InAlAsSb [R3m], (11-20) surface, 6.6 Å film by PBE -> mean distance to the closest neighbouring atom 2.569 angstrom, film thickness (nucleus to nucleus) 4.932 angstrom, shortest interatomic distance d_min 2.442 angstrom
Ba1 Bi1 Br1 O2 [#107], (100) surface, t_film = 4.1 Å by PBEsol -> mean distance to the closest neighbouring atom 2.424 angstrom, film thickness (nucleus to nucleus) 4.040 angstrom, shortest interatomic distance d_min 2.053 angstrom
Sb4Se3Te3 [C2/m], sheet, 2 layers by rev-vdW-DF2 -> mean distance to the closest neighbouring atom 2.909 angstrom, thickness t measured between outermost atomic centres 17.20 angstrom, average layer spacing d_avg 9.906 angstrom
γ-yttrium disilicate [#14], (010) surface, t_film = 10.8 Å by r2SCAN -> mean distance to the closest neighbouring atom 1.731 angstrom, film thickness (nucleus to nucleus) 9.816 angstrom, shortest interatomic distance d_min 1.611 angstrom
WC-type niobium nitride [#187], (11-20) surface, t_film = 4.4 Å by PBEsol -> mean distance to the closest neighbouring atom 2.099 angstrom, film thickness (nucleus to nucleus) 2.756 angstrom, shortest interatomic distance d_min 2.055 angstrom
lithium nickel oxide [#12], (100) surface, t_film = 4.7 Å by PBEsol -> mean distance to the closest neighbouring atom 1.831 angstrom, film thickness (nucleus to nucleus) 4.346 angstrom, shortest interatomic distance d_min 1.799 angstrom
HgCdSTe [P3m1], (11-20) surface, 4.4 Å film by PBEsol -> mean distance to the closest neighbouring atom 2.525 angstrom, film thickness (nucleus to nucleus) 3.096 angstrom, shortest interatomic distance d_min 2.440 angstrom
N6 Sc5 Y1 [#12], (100) surface, t_film = 14.3 Å by LDA -> mean distance to the closest neighbouring atom 2.133 angstrom, film thickness (nucleus to nucleus) 12.80 angstrom, shortest interatomic distance d_min 1.978 angstrom